First-principles data

## ZnSe (zinc selenide) (space group F-43m), (111)-oriented surface, 19.6 Å slab, with a stepped cut in a cell of 8.02 × 8.02 Å at 60°, on one of the slab's two faces, for the Se atom 0.82 Å below the outermost atom
r²SCAN results
remark: may depend on the slab's thickness
net Bader charge: -0.85 e
d_min(Se-Zn): 2.391 Å

## BN (space group F-43m), (110) surface, 19.1 Å slab, cut between atomic planes 1.28 Å apart, with B and N outermost on both sides, reconstructed in a cell of 2.55 × 7.22 Å, for the B atom 0.09 Å below the outermost atom
r²SCAN results
net Bader charge: 2.27 e
d_min(B-N): 1.456 Å

## ZrB2 (space group P6/mmm), (11-20) surface, AlB2-type structure, 15.8 Å slab, with a stepped cut in a cell of 5.49 × 7.10 Å, on one of the slab's two faces, for the outermost Zr atom
r²SCAN results
net Bader charge: 1.44 e
d_min(Zr-B): 2.439 Å

## SrTiO3 (strontium titanate) (space group Pm-3m), (111)-oriented surface, cubic perovskite structure, 15.8 Å slab, with a stepped cut in a cell of 5.52 × 9.57 Å, for the O atom 0.53 Å below the outermost atom
r²SCAN results
remark: in r2SCAN the structure is unstable, or nearly so, even before it's strained; may depend on the slab's thickness
net Bader charge: -1.29 e
d_min(O-Ti): 1.807 Å

## SiC (silicon carbide) (space group F-43m), (100)-oriented surface, 19.6 Å slab, cut between atomic planes 1.09 Å apart, with Si outermost on one side and C on the other, reconstructed in a cell of 4.35 × 4.35 Å, on the side cut with Si outermost, for the Si atom 2.18 Å below the outermost atom
r²SCAN results
remark: may depend on the slab's thickness
net Bader charge: 2.75 e
d_min(Si-C): 1.881 Å

## InAs (indium arsenide) (space group F-43m), (111)-oriented surface, 21.2 Å slab, with a stepped cut in a cell of 8.64 × 8.64 Å at 60°, on one of the slab's two faces, for the As atom 1.36 Å below the outermost atom
r²SCAN results
remark: may depend on the slab's thickness
net Bader charge: -0.81 e
d_min(As-In): 2.683 Å

## ScN (space group Fm-3m), (211) surface, 15.6 Å slab, with a stepped cut in a cell of 6.36 × 7.79 Å, for the Sc atom 0.92 Å below the outermost atom
r²SCAN results
remark: may depend on the slab's thickness
net Bader charge: 1.75 e
d_min(Sc-N): 1.988 Å